Simulation summary

With PBEsol on r2SCAN+rVV10 geometries, we obtain for an isolated slab with 6 metal-atom layers built from bulk ferroelectric Pca21 ZrO2 in the (010) orientation (c as the polar axis, uptake of 2 H2O per surface in a 27 Å² cell) (remark: not checked against measurements; sensitive to the arrangement of H) an absolute value of the vacuum-level discontinuity across the film of 0.00 eV.

With PBEsol on r2SCAN+rVV10 geometries, we obtain for an isolated slab with 2 metal-atom layers built from bulk ferroelectric Pca21 HfO2 in the (010) orientation (c as the polar axis, uptake of 2 H2O per surface in a 26 Å² cell) (remark: not checked against measurements; sensitive to the arrangement of H) an absolute value of the vacuum-level discontinuity across the film of 0.00 eV.